Computed values

| Formula | Symmetry | System | Method | Remark | Result |
|---|---|---|---|---|---|
| Cu<sub>2</sub>O(100) model of the Cu native oxide, with 5.6 bridging OH sites per nm² | - | reaction Hf(NO3)4 → Hf(NO3)3* + NO3*, surface cell area 1.43 nm², p = 10 Pa | transition-state theory on r2SCAN+rVV10 | this method missed its lab check on sticking probabilities; with estimated vibrations | log₁₀ of the Arrhenius prefactor for the surface reaction starting from the adsorbed state, in s⁻¹, at 250 °C 13.2; base-10 logarithm of the unimolecular rate constant from the adsorbed state in s⁻¹ at 250 °C 0.5 |
| amorphous In-Ga-Zn oxide (In:Ga:Zn = 1:3:6) | - | O atom (bonded to 1 In, 1 Ga and 2 Zn; 3.11 Å from the defect) at an O vacancy (charge 0; the missing O was bonded to 2 Ga and 1 Zn; nearest metals Ga at 1.3 Å, Ga at 1.3 Å, Zn at 3.0 Å, Zn at 3.0 Å and Zn at 3.5 Å) | LAK on r2SCAN geometries | such values missed their lab check; a learned potential made the glass; includes a lasting rearrangement of the glass | ¹⁷O QCC (C_Q) -2.63 MHz |
| Σ11 (554)/(-1-18)[1-10] asymmetric tilt grain boundary in fcc Al | - | - | PBEsol + Landauer transport | the same calculation in r2SCAN missed its lab check | AR 0.341 fΩ m²; R̄ (incident from (554) grain) 32.5 %; R̄ (incident from (-1-18) grain) 35.2 %; Landauer G/A 0.9935 ×10¹⁵ S/m² |
| gas-phase reaction BMe2(NMe2) → BMe2 + NMe2 | - | - | CCSD(T)//PBE0-D3(BJ) | not checked against measurements | bond dissociation enthalpy at 298 K 520.2 kJ mol⁻¹ |
| otherwise H-covered Si(111) | - | band of the bend of SiH bonded to two Cl and Si (2 modes per cell) at the reacting site after the step SiH2Cl2(g) → SiHCl2* + H* (at two neighbouring top atoms (bare Si and bare Si)), 1.2 nm² cell | DFT-PBEsol | the product may have lower forms | harmonic freq. (intensity-weighted avg.) 721 cm^-1 |
| isolated slab with 8 metal-atom layers built from bulk ferroelectric Pca21 HfO<sub>2</sub> in the (001) orientation | - | polar along c, 1×2 lateral cell, O²⁻ excess on the positive face and equal deficit on the negative face, each 1 per 52 Å² | LDA on r2SCAN+rVV10 geometries | not checked against measurements | E<sub>surf</sub> (mean of both faces) 2.23 J m-2; E<sub>rel</sub> (reference: bulk monoclinic P21/c) 503.6 meV per cation; total energy of the corresponding bulk phase relative to the bulk m-phase (P21/c) 48.6 meV per cation; ΔE<sub>vac</sub> (P+ surface minus P− surface) -0.06 eV |
| amorphous InGaZnO4 | - | O atom (bonded to 2 In and 1 Ga; to 3 In and 1 Ga without the defect; 2.68 Å from the defect) at interstitial H (charge -1; as H on metal; nearest metals In at 1.8 Å, In at 1.9 Å, Ga at 3.1 Å, Ga at 3.2 Å and Zn at 3.4 Å) | LAK on r2SCAN geometries | such values missed their lab check; a learned potential made the glass; usually not the lowest form at this charge; includes a lasting rearrangement of the glass | ¹⁷O QCC (C_Q) 4.79 MHz |
| gas-phase reaction MgCp(NCO) → MgCp + NCO | - | - | PBE0-D3(BJ) | not checked against measurements | bond dissociation enthalpy at 298 K 459.1 kJ mol⁻¹; reaction entropy ΔS<sub>r</sub> (298 K, 1 bar) 156 J/(mol K) |
| N on O's site in amorphous In-Ga-Zn oxide (In:Ga:Zn = 10:1:1) | - | at an O site originally bonded to Ga at 1.87 Å, In at 2.19 Å, In at 2.31 Å, Fermi level at the conduction band minimum, against ½N2 and ½O2 | DFT (r2SCAN) | a learned potential made the glass; not checked against measurements, and a related check on crystals missed; one site in one model | formation energy in charge state +1 5.21 eV |
| gas-phase atomization of ZrF to Zr + F | - | - | ωB97M-V//ωB97X-D3(BJ) | not checked against measurements; a ground state's spin is unsure; an atom's spin-orbit lowering may be too small | bond strength (BDE, 0 K) 6.36 eV |
| interstitial oxygen in amorphous indium gallium zinc oxide (In:Ga:Zn = 2:3:1) | - | at a site where it rests at charge 0 as a peroxide ion, with O bonded to Ga at 1.93 Å, In at 2.18 Å, In at 2.41 Å, and O bonded to Ga at 2.04 Å, Ga at 2.25 Å | hybrid DFT (HSE06) | a learned potential made the glass; not checked against measurements, and a related check on crystals missed; one site in one model | (0/-2) transition level above the valence band 1.53 eV |
| HfAl | Cmcm, orthorhombic | V<sub>Hf</sub> | RPBE + dilute-defect thermodynamics | the same calculation in r2SCAN missed its lab check on diffusion in compounds | apparent defect formation energy at 300 °C, stoichiometric composition 2.71 eV; effective formation energy at 300 °C with 0.2 at.% excess Al 2.11 eV; effective formation energy at 300 °C with 0.2 at.% excess Hf 3.30 eV |
| gaseous H2S | - | name: hydrogen sulfide | ωB97M-V without VV10//ωB97X-D3(BJ) | - | μ<sub>tot</sub> 0.96 D |
| one K atom on defect-free freestanding single-layer 1T-PtSe<sub>2</sub> | - | - | r2SCAN+rVV10 | not checked against measurements; may not be converged | E<sub>b</sub> for penetration through the sheet, from the landing site 4.90 eV |
| cyclo[CH(SiCl<sub>2</sub>)CHCHCHCH]* to cyclo[CH(SiCl)CHCHCHCH]* + Cl* over Ru/Si-terminated CsCl-type RuSi(110) | - | - | RPBE//rev-vdW-DF2 | not checked against measurements | reaction energy relative to isolated adsorbed species, without coadsorbate interactions 0.29 eV |
| bare NiSi (010) substrate (Pnma axes, b < a, c) | - | Cr atom (in C5CrO5; bonded to 5 C, and to Si and Ni of the surface) of reacted Cr(CO)6 (split into C5CrO5 (on Ni and Si) and CO (on Ni)), adsorbate coverage of 0.89 per nm² | r2SCAN on r2SCAN+rVV10 geometries | the thin slab distorts; the surface is metastable, as it has a lower form; other products may be lower | ground-state QTAIM charge of Cr 1.11 e; final-state partial charge on Cr from Bader analysis, including the charge of the core hole 0.85 e; increase in the adsorbate's Bader electron population with the core hole (an overestimate of the charge transfer) 0.88 |